DFT results

At the r²SCAN+rVV10 with HSE06 band edges + a hydrogenic model with r²SCAN's band mass level, Er on Ge's site in Ge4SeS3 (space group P-1) (an ordered alloy, on the 2i site with 3 S neighbours at a mean 2.44 Å, in the growth that favours it most, with chemical potentials relative to the elements of -5.03 eV for Er and 0 eV for Ge) (remark: the guest's 4f shell is frozen; not checked against measurements) shows a defect formation energy at the valence band maximum (q = 0) of 2.04 eV.
According to r²SCAN with HSE06 band edges + a polaron self-interaction correction, the $\mathrm{Ca_{Sc}}$ defect in C-type Sc$_{2}$O$_{3}$ (at the 8a Wyckoff position, CN = 6 (O), d$_{avg}$ = 2.12 Å, growth conditions most favourable for incorporation, Δμ(Ca) = -5.43 eV, Δμ(Sc) = -8.01 eV, zero = pure element) (remark: not checked against measurements) has a defect formation energy at the valence band maximum (q = 0) of 1.92 eV.
At the r²SCAN+rVV10 with HSE06 band edges level, the $\mathrm{Nb_{In}}$ defect in ordered In$_{0.75}$Al$_{0.25}$As (space group P$\bar{4}$3m) (alloy with ordered site occupancies, growth conditions best suited to forming the defect, μ_Nb − μ_Nb(elemental) = -0.91 eV, μ_In − μ_In(elemental) = 0 eV) (remark: not checked against measurements) shows a defect formation energy at the valence band maximum (q = +2) of 1.59 eV, a defect formation energy at the valence band maximum (q = +1) of 1.74 eV, a defect formation energy at the valence band maximum (q = 0) of 2.35 eV, a defect formation energy at the valence band maximum (q = -1) of 4.20 eV and a formation energy ΔE$_{f}$ with the Fermi level at the center of the bandgap of 2.26 eV.
According to r²SCAN with HSE06 band edges, the $\mathrm{Pt_{Ti}}$ defect in tetragonal BaTiO$_{3}$ (dopant-favourable growth limit, (Δμ_Pt, Δμ_Ti) = (-0.12, -8.43) eV with respect to the elements) (remark: the perfect host is probably unstable at 0 K; not converged with the cell's size; not checked against measurements) has a defect formation energy at the valence band maximum (q = +3) of -2.13 eV.
At the r²SCAN with HSE06 band edges level, the $\mathrm{Li_{i}}$ defect in MgAl$_{2}$O$_{4}$ spinel (at the chemical-potential limit giving the lowest formation energy, Δμ(Li) = -0.65 eV (elemental reference)) (remark: a lower state may be missing; not checked against measurements) shows a defect formation energy at the valence band maximum (q = +1) of -2.58 eV and a formation energy ΔE$_{f}$ with the Fermi level at the center of the bandgap of 1.01 eV.
According to r²SCAN with HSE06 band edges, the $\mathrm{Cd_{Zn}}$ defect in ordered ZnSe$_{0.25}$S$_{0.75}$ (space group P$\bar{4}$3m) (alloy with ordered site occupancies, growth conditions best suited to forming the defect, μ_Cd − μ_Cd(elemental) = -1.53 eV, μ_Zn − μ_Zn(elemental) = -1.7 eV) (remark: not checked against measurements) has a defect formation energy at the valence band maximum (q = 0) of 0.28 eV and a defect formation energy at the valence band maximum (q = -1) of 4.26 eV.
According to r²SCAN with HSE06 band edges, the $\mathrm{Br_{N}}$ defect in ordered Sc$_{0.125}$Al$_{0.875}$N (space group Cm) (ordered alloy, Wyckoff position 2a, neighbors: 4 Al, mean distance 1.94 Å, optimal growth conditions for incorporation on this site, element-referenced chemical potentials Br: -2.19 eV, N: -3.05 eV) (remark: the host itself is unstable; the chemical potentials are unsure; not converged with the cell's size; not checked against measurements) has a defect formation energy at the valence band maximum (q = +2) of -2.73 eV and a formation energy ΔE$_{f}$ with the Fermi level at the center of the bandgap of 2.62 eV.
At the r²SCAN with HSE06 band edges + a polaron self-interaction correction level, the $\mathrm{Mg_{Al}}$ defect in rhombohedral LaAlO$_{3}$ (dopant-favourable growth limit, (Δμ_Mg, Δμ_Al) = (-4.85, -7.22) eV with respect to the elements) (remark: not checked against measurements) shows a defect formation energy at the valence band maximum (q = 0) of 1.57 eV.
According to r²SCAN+rVV10 with HSE06 band edges + a hydrogenic model with r²SCAN's band mass, the $\mathrm{Au_{i}}$ defect in hexagonal CdS (at the chemical-potential limit giving the lowest formation energy, Δμ(Au) = 0 eV (elemental reference)) (remark: a lower state may be missing; not checked against measurements) has a defect formation energy at the valence band maximum (q = 0) of 2.21 eV.
At the r²SCAN with HSE06 band edges level, interstitial As in zinc-blende GaP (space group F-43m) (in the growth that favours it most, with chemical potentials relative to the elements of 0 eV for As) (remark: a lower state may be missing; the guest may have taken a host atom's site; not checked against measurements) shows a defect formation energy at the valence band maximum (q = 0) of 4.06 eV, a defect formation energy at the valence band maximum (q = -1) of 5.44 eV and a formation energy ΔE$_{f}$ with the Fermi level at the center of the bandgap of 4.06 eV.
At the r²SCAN with HSE06 band edges + a polaron self-interaction correction level, the $\mathrm{Cu_{Al}}$ defect in cubic AlP (dopant-favourable growth limit, (Δμ_Cu, Δμ_Al) = (-0.08, -1.28) eV with respect to the elements) (remark: not checked against measurements) shows a defect formation energy at the valence band maximum (q = -1) of 2.72 eV and a formation energy ΔE$_{f}$ with the Fermi level at the center of the bandgap of 1.58 eV.
According to r²SCAN with HSE06 band edges, the $\mathrm{Ag_{Hf}}$ defect in ordered Hf$_{0.5}$Zr$_{0.5}$O$_{2}$ (space group P2$_{1}$) (alloy with ordered site occupancies, growth conditions best suited to forming the defect, μ_Ag − μ_Ag(elemental) = 0 eV, μ_Hf − μ_Hf(elemental) = -9.21 eV) (remark: not checked against measurements) has a defect formation energy at the valence band maximum (q = +1) of 3.06 eV, a defect formation energy at the valence band maximum (q = 0) of 3.80 eV, a defect formation energy at the valence band maximum (q = -1) of 5.12 eV, a defect formation energy at the valence band maximum (q = -2) of 7.15 eV, a defect formation energy at the valence band maximum (q = -3) of 10.13 eV and a formation energy ΔE$_{f}$ with the Fermi level at the center of the bandgap of 1.45 eV.
According to r²SCAN+rVV10 with HSE06 band edges + a hydrogenic model with r²SCAN's band mass, the $\mathrm{H_{Se}}$ defect in rhombohedral Bi$_{2}$Se$_{3}$ (space group R$\bar{3}$m) (Wyckoff position 6c, coordinated by 3 Bi at an average distance of 2.85 Å, most favourable growth conditions, Δμ_H = -0.71 eV and Δμ_Se = -0.73 eV relative to the elemental phases) (remark: not checked against measurements) has a defect formation energy at the valence band maximum (q = 0) of 2.24 eV.
At the r²SCAN+rVV10 with HSE06 band edges level, the $\mathrm{Be_{Mo}}$ defect in 2H-MoSe$_{2}$ (dopant-favourable growth limit, (Δμ_Be, Δμ_Mo) = (-1.88, -2.27) eV with respect to the elements) (remark: not checked against measurements) shows a defect formation energy at the valence band maximum (q = 0) of 3.92 eV, a defect formation energy at the valence band maximum (q = -1) of 4.20 eV, a defect formation energy at the valence band maximum (q = -2) of 5.22 eV and a formation energy ΔE$_{f}$ with the Fermi level at the center of the bandgap of 3.51 eV.
According to r²SCAN with HSE06 band edges, the $\mathrm{Co_{Hf}}$ defect in t-HfO$_{2}$ (dopant-favourable growth limit, (Δμ_Co, Δμ_Hf) = (-1.77, -9.07) eV with respect to the elements) (remark: not checked against measurements) has a defect formation energy at the valence band maximum (q = 0) of 2.47 eV, a defect formation energy at the valence band maximum (q = -1) of 3.96 eV, a defect formation energy at the valence band maximum (q = -2) of 6.31 eV, a defect formation energy at the valence band maximum (q = -3) of 11.64 eV, a defect formation energy at the valence band maximum (q = -4) of 16.53 eV and a formation energy ΔE$_{f}$ with the Fermi level at the center of the bandgap of -0.06 eV.
At the r²SCAN+rVV10 with HSE06 band edges level, Sc on Mo's site in 3R-MoS2 (space group R3m) (in the growth that favours it most, with chemical potentials relative to the elements of -5.54 eV for Sc and -2.97 eV for Mo) (remark: an unsure finite-size correction; not checked against measurements) shows a defect formation energy at the valence band maximum (q = -3) of 5.21 eV.